Calculated properties

According to r2SCAN ΔSCF on r2SCAN+rVV10 geometries, an N atom (bonded to 2 C and Hf, and to Mo of the surface; one of 3 alike) of intact adsorbed Hf(NEtMe)4 on bare Mo(110) surface (surface coverage 0.65 nm⁻²) (remark: its lab check passed, but had no case like this) has a BE(N 1s) relative to the Fermi edge with single-line experimental calibration of 398.65 eV.
At the optB88-vdW//rev-vdW-DF2 level, the reaction of cyclopentadienylzirconium trichloride (ZrCpCl3*) with Al(CH₃)₂Cl* to ZrCpCl2* + Al(CH₃)₂Cl₂* on Al-terminated D0_23 ZrAl₃(110) (remark: this method puts whole depositions too far uphill) shows a reaction energy relative to isolated adsorbed species, without coadsorbate interactions of -0.22 eV.
At the r2SCAN+rVV10 level, a metal-ferroelectric-metal stack of (111)-oriented Pca2_1 Hf₀.₅Zr₀.₅O₂ and Ir(111) electrodes at zero bias (6 cation planes thick, ordered alloy, fcc Ir strained to fit the film, abrupt single-domain model, polarization counted from cubic fluorite, with 1/2 O removed and 1/2 F added for each outermost cation at its top interface, polarized away from the top interface, planes counted from the interface that the polarization points away from) (remark: not checked against measurements) shows an average Bader charge of the cations in cation plane 1 of 2.59 e, an average Bader charge of the cations in cation plane 2 of 2.67 e, an average Bader charge of the cations in cation plane 3 of 2.67 e, an average Bader charge of the cations in cation plane 4 of 2.67 e, an average Bader charge of the cations in cation plane 5 of 2.67 e and an average Bader charge of the cations in cation plane 6 of 2.55 e.
At the PBEsol level, the band of the O-H stretch of hydrogen-bonded OH bonded to Si (one mode per cell) at the reacting site after the step Zr-O-H* + HfCl4 → Zr-O-HfCl3* + HCl (earlier: ZrCl4 binds at O-H and loses Cl as HCl, then H2O replaces the grafted group's Cl with OH, releasing HCl (three times)) on α-cristobalite SiO₂(101) slab bearing 4.9 single silanols (≡Si-OH) per square nanometer of surface (1.6 nm² per periodic cell) (remark: such values missed their lab check in r2SCAN+rVV10; the product may have lower forms) shows an ω_harm of 3300 cm⁻¹.
At the r2SCAN ΔSCF on HSE06 geometries level, an O atom (bonded to 3 Al at 1.74 to 1.99 Å; 2.5 Å from the defect's centre; 5.3 Å into the amorphous Al2O3 from the interface) at an O vacancy (charge +2; 5.2 Å into the amorphous Al2O3 from the interface) in a stack of amorphous Al2O3 on amorphous InGa3Zn2O8 (remark: atoms' shifts narrowly missed their lab check; one small model of the interface) shows an O 1s core-level shift with respect to the mean binding energy in the interior of a-Al₂O₃ without the defect of 0.31 eV.
According to PBEsol (partly with r2SCAN force constants) + T-matrix, Rh on Si's site in 4H-SiC in P63mc (4H polytype, hexagonal (h) Si site, charge +1) (remark: not checked against measurements; the defect's scattering is probably a little low; a charged defect's resonance can depend on the cell's size; from a small supercell, whose images affect the defect strongly) has a lowest resonance frequency of phonon scattering from scattering phase shifts, sharp and broad resonances alike of 4.2 THz.
According to LAK on r2SCAN geometries, an In atom (with a share of the trapped electrons; neighbours O at 2.13, 2.20 and 2.30 Å; nearest metal In at 2.93 Å; 3.19 Å from the defect) at interstitial H (charge -1; as a hydroxyl; nearest metals Ga at 2.6 Å, Ga at 2.7 Å, In at 2.7 Å, In at 2.8 Å and In at 3.2 Å) in amorphous mixed oxide of indium, gallium and zinc in the atomic proportions 3:1:1 (remark: such values missed their lab check, which had only other elements; a learned potential made the glass; metals trap two of the electrons, and in HSE06 such forms are almost never as stable as charge +1) has a ¹¹⁵In quadrupolar coupling constant C_Q of -427 MHz and an EFG asymmetry parameter η of 0.26.
According to rev-vdW-DF2, the band of the twist of NH2 bonded to two Hf (mixed with the wag of NH2 bonded to two Hf; 2 modes per cell) at the reacting site before the step N-H* + MoO2Cl2 → N-MoO2Cl* + HCl on aminated m-HfO₂(001) carrying 3.8 μ2-NH₂ and 3.8 μ2-OH per nm² (1.1 nm² per periodic cell) (remark: such values missed their lab check in r2SCAN+rVV10) has an intensity-weighted average harmonic wavenumber of 670 cm⁻¹.
At the rev-vdW-DF2//r2SCAN+rVV10 level, acetylacetone (enol) adsorbed on fluorinated rutile GeO2(110), with 5.6 terminal F and 5.6 bridging F per nm² (intact molecule, surface coverage 0.93 nm^-2) (remark: not checked against measurements; the gap nearly closes, so it's sensitive to the cell and method; depends on the slab's thickness) shows an adsorption energy, defined as E(adsorbate/surface) − E(surface) − E(free adsorbate) of -0.59 eV.
According to r²SCAN, Pd on Si's site in zinc-blende GeSi in F-43m (remark: the spin is unsure) has a number of unpaired electrons (q = +1) of 1 and a local magnetic moment on the Pd atom in charge state +1, within its PAW sphere of 0.21 μ_B.
According to HSE06, P on Si's site near the interface of nitrided SiO2 on the polar faces of 4H-SiC (interface 1, nitrided SiO₂ against the Si face ((0001)) of 4H-SiC, 3.3 Å into the 4H-SiC) (remark: one site in one model; a metastable level; this method missed its lab check) has a (0/-1) charge transition level above the VBM of 4H-SiC of 2.95 eV.
According to RPBE, a single W adatom on Ta(110) with Ge in a quarter of its top layer (remark: the same calculation in r2SCAN+rVV10 missed its lab check on metal adatoms; a lower site may have been missed; the adatom is metastable, as it's lower once it enters or rearranges the surface; the clean slab's structure differs between functionals; the added element's arrangement is assumed) has an adatom adsorption energy, E_ads = E(slab+atom) − E(slab) − E(atom) of -6.050 eV.
According to CCSD(T)//ωB97X-D3(BJ), the gas-phase dissociative ionization e⁻ + SiCpMe3 → SiMe3 + Cp⁺ + 2 e⁻ (remark: not checked against measurements) has a minimum energy thermochemically required for the reaction at 0 K of 11.69 eV.
At the PBEsol on HSE06 geometries level, Al on Y's site next to N on O's site in cubic Y2O3 in Ia-3 (charge 0, spin 1/2, on the Y site with 6 O at a mean 2.28 Å, about C1 symmetry, nucleus: O with 3 Y at 2.17 to 2.20 Å, 2.83 Å from the atom with the most spin) shows an isotropic ¹⁷O HFCC of -10.2 MHz, an anisotropic ¹⁷O hyperfine coupling constant b (A∥ = a + 2b) of -11.6 MHz, an e²qQ/h for ¹⁷O of 0.97 MHz and a local spin population from Voronoi analysis of 0.076 electrons.
At the r2SCAN+rVV10 level, the polar Pca2₁ phase of Hf₀.₇₅Zr₀.₂₅O₂ with 3.12 cat.% Mg and compensating vacancies on 1.56% of O sites (fully relaxed Hf₂₃Zr₈MgO₆₃ supercell, one special quasi-random structure) shows a mean atomic charge of Mg from Bader analysis of 1.77 e, a mean atomic charge of Hf from Bader analysis of 2.73 e, a mean atomic charge of Zr from Bader analysis of 2.68 e and a mean atomic charge of O from Bader analysis of -1.37 e.
According to r2SCAN on HSE06 geometries, a substitutional lithium atom in cubic diamond (C) (q = -1, S = 1, approx. Cs point group) has an integrated spin density summed over all C sites of 1.82 electrons and an integrated spin density summed over all Li sites of 0.18 electrons.
According to r2SCAN-D4//ωB97X-D3(BJ), the abstraction reaction CH₃ + Zr(N(CH₃)₂)4 → Zr(CH₃NCH₂)(N(CH₃)₂)3 + CH₄ (gas phase) (remark: the same calculation in ωB97M-V missed its lab check on transition metals' reaction enthalpies) has a heat of reaction ΔH at 298 K of -68.4 kJ/mol.
At the HSE06 on r2SCAN geometries level, a Ga atom (bonded to 4 O; 2.96 Å from the defect) at an O vacancy (charge 0; the missing O was bonded to 3 Ga; nearest metals Ga at 1.4 Å, Ga at 1.7 Å, Ga at 2.3 Å, Ga at 3.0 Å and Ga at 3.6 Å) in amorphous Ga₂O₃ (a-Ga₂O₃) (remark: such values missed their lab check; a learned potential made the glass; the sign means little, as η is near 1) shows a ⁷¹Ga quadrupolar coupling constant C_Q of 15.9 MHz.
According to PBEsol ΔSCF on r2SCAN geometries, a defect pair of the hydrogen interstitial and a substitutional lithium impurity at the beryllium site in α-BeO (charge 0, atom: Be with 4 O at 1.62 to 1.72 Å and 1 Li at 2.16 Å, 2.2 Å from the defect) (remark: such values missed their lab check, which had only other elements) has a Be 1s core-level shift relative to the perfect crystal of -0.11 eV.
According to optB88-vdW//rev-vdW-DF2, the reaction Co(CH3C(CH2)CH3)(tmeda)Cl* → Co(tmeda)Cl* + CH3C(CH2)CH3* on Al/Co-terminated CoAl(110) (tmeda: tetramethylethylenediamine) (remark: the same calculation in rev-vdW-DF2 missed its lab check; a bond is so stretched that an adsorbate may be little more than its pieces) has an activation barrier relative to the adsorbed reactant of 0.64 eV.
According to HISS, an O vacancy with added N near the interface of amorphous Al2O3 on amorphous In3GaZn2O8 (2.6 Å into the amorphous In3GaZn2O8 from interface 1) (remark: one site in one model; the defect moves or rebonds away from this site; a lower structure may be missing; includes a wider rearrangement of the stack; an unsure charge correction; not checked against measurements) has a DFT reaction energy of passivation against N₂ molecules, EF at mid-gap in amorphous In₃GaZn₂O₈ (negative values exothermic) of -0.17 eV and a passivation reaction energy at the midgap Fermi level of amorphous In₃GaZn₂O₈, NH₃ consumed and 3/2 H₂ formed (negative if exothermic) of 1.06 eV.
At the r²SCAN level, interstitial hydrogen in amorphous indium aluminum zinc oxide (In:Al:Zn = 3:1:2) (charge state -1, H forms a hydroxyl on an O with one Zn (2.04 Å) and two In neighbours (2.31, 2.43 Å), nearest other O 1.91 Å from H) (remark: a learned potential made the glass; this method's wavenumbers just missed their lab check) shows a calculated harmonic O-H stretch frequency of 3578 cm⁻¹, an O–H bond distance of 0.971 Å and a net atomic charge of H from Bader analysis of 0.55 e.
At the ωB97M-V//ωB97X-D3(BJ) level, the gas-phase oxidative addition MoCl4 + SiHCl3 → MoH(SiCl3)Cl4 (remark: this method missed its lab check on transition metals' reaction enthalpies) shows a heat of reaction ΔH at 298 K of 149.6 kJ/mol, a reaction Gibbs energy ΔrG at 100 °C and 1 bar of 217.0 kJ/mol, a reaction Gibbs energy ΔrG at 200 °C and 1 bar of 235.3 kJ/mol, a reaction Gibbs energy ΔrG at 300 °C and 1 bar of 253.4 kJ/mol and a reaction Gibbs energy ΔrG at 400 °C and 1 bar of 271.3 kJ/mol.
At the r²SCAN level, indium hopping between interstitial positions in ZrN in Fm3̄m shows a Bader charge on In at the saddle point of 0.39 e, an In magnetic moment at the saddle point of 0 μ_B, a transition-state relaxation volume of 32.5 Å3, a shortest In-N interatomic distance at the saddle point of 2.09 Å and a shortest In-Zr interatomic distance at the saddle point of 2.40 Å.
According to rev-vdW-DF2, an ordered monolayer of the amine C12H27N (R-NH2 → RNH2*, R = dodecyl) on clean iridium (111) surface (areal density 3.93 nm⁻², 1-molecule supercell) (remark: this kind of calculation missed its lab check; such tilts were far too large) has a cant angle of the chains from the surface normal of 47 °.
According to ωB97X-D3(BJ), gaseous Co(acac)(C4H6) (name: (acetylacetonato)(butadiene)cobalt) has a Co Hirshfeld charge of 0.24 e, a net charge on the acac moiety from Hirshfeld population analysis of -0.24 e, a Hirshfeld charge on the butadiene ligand of 0.01 e, an unpaired spin population on cobalt from Hirshfeld analysis of 2.06, a Hirshfeld α−β spin population on acac of 0.10 and a Hirshfeld spin population on the butadiene ligand of -0.16.
According to r²SCAN, Hf on Al's site next to Zr on Al's site in alpha-Al2O3 in R-3c (charge -2) has a Q_Al (Bader, single atom at r = 3.0 Å from the defect centre) of 2.50 e, an average Bader charge of 2 O atoms 3.1 Å from the defect center of -1.63 e, an average Bader charge of 2 O atoms 3.3 Å from the defect center of -1.63 e, a Q_Al (Bader, single atom at r = 3.7 Å from the defect centre) of 2.50 e and a Q_O (Bader, single atom at r = 4.7 Å from the defect centre) of -1.66 e.
At the LAK on r2SCAN geometries level, an O atom (bonded to 3 In and 1 Zn; 3.63 Å from the defect) at an O vacancy with one H 2.2 Å away (charge -1; as H on metal; the missing O was bonded to 2 In and 2 Ga; the metals nearest to the vacant site are In at 1.5 Å, Zn at 1.7 Å, In at 2.3 Å, Ga at 2.8 Å and Ga at 3.7 Å) in amorphous mixed oxide of indium, gallium and zinc in the atomic proportions 4:2:3 (remark: such values missed their lab check; a learned potential made the glass; metals trap two of the electrons, and in HSE06 such forms are almost never as stable as charge +1) shows a ¹⁷O QCC (C_Q) of 2.21 MHz.
According to r2SCAN-D4/SMD//B3LYP-D4, the aqueous oxidation of the Ga-N bond of GaCl2(H2O)-NH2 (a cluster model of GaN) by Br2 (3 further explicit waters, etchant at 1 mol/L, multistep oxidation) (remark: this method missed its lab check; a lower path may exist; rough, as its top isn't a saddle; the metal has fewer neighbors than in many solids, so may react far more easily than its film; the metal may hold too few waters; ωB97M-V's barriers on metals are below measured ones) has a Gibbs free energy barrier at 25 °C (largest rise from the reactants or any preceding minimum) of 91.0 kJ/mol and a log10 of the reaction rate per bond in 1/s from the Eyring equation at 25 °C with 1 M etchant of -3.1.
At the LDA on r2SCAN+rVV10 geometries level, a free-standing brookite TiO₂(001) slab with 6 cation layers (indices based on a 9.2 × 5.4 × 5.1 Å unit cell, Cl substituted for 1 O per 50 Å² on each face, 2 Cl per O removed) (remark: not checked against measurements) shows a surface energy σ (mean of both faces, relative to the crystal and free HCl and H2O at 0 K) of 0.74 J m-2, a reaction energy relative to the bare film per O replaced by 2 Cl, consuming HCl and releasing H₂O (negative if favorable) of -1.823 eV and an absolute electrostatic potential energy difference between the vacuum regions on either side of the slab of 0.00 eV.
According to r2SCAN ΔSCF, a metal with a share of the trapped electrons at an O vacancy (charge 0) in In-Zn-O in the amorphous phase (In:Zn at. ratio 5:1) (remark: not checked against measurements; a learned potential made the glass; most sites may ionize in a larger cell; some sites aren't minima in HSE06; some sites include a lasting rearrangement of the glass) has an In 3d BE shift vs. the defect-free film's In mean (average of 33 In sites) of -0.22 eV, a lowest In 3d binding energy shift among 33 In sites with respect to the In average in the defect-free film of -0.69 eV, an In 3d core-level shift (CLS) from the mean In 3d BE of the defect-free film, maximum across the 33 sites that are In of 0.39 eV, a 1-standard-deviation spread of the In 3d XPS chemical shift over the 33 sites at which that atom is indium of 0.29 eV, a site-averaged In 3d CLS in 3-fold oxygen coordination (9 sites, site BE minus mean In BE in the defect-free film) of -0.19 eV and a site-averaged In 3d CLS in 4-fold oxygen coordination (17 sites, site BE minus mean In BE in the defect-free film) of -0.20 eV.
According to r²SCAN, an In atom (bonded to 6 O; 3.09 Å from the defect) at interstitial H (charge +1; as a hydroxyl; nearest metals Ga at 2.4 Å, In at 2.6 Å, In at 2.7 Å, In at 2.9 Å and In at 3.1 Å) in In-Ga-O in the amorphous phase (In:Ga at. ratio 3:1) (remark: such values missed their lab check, which had only other elements; a learned potential made the glass) has a ¹¹⁵In quadrupolar coupling constant C_Q of -164 MHz and an EFG asymmetry parameter η of 0.64.